DFT results

At the r2SCAN level, orthorhombic Sc3CoC4 [No. 71] shows a logarithmic derivative of the magnetic moment with respect to volume of 10.3 and a modulus of hydrostatic compression of 182 GPa.

According to r2SCAN, TiMnSi [P-62m] has a logarithmic derivative of the magnetic moment with respect to volume of 1.45 and a modulus of hydrostatic compression of 124 GPa.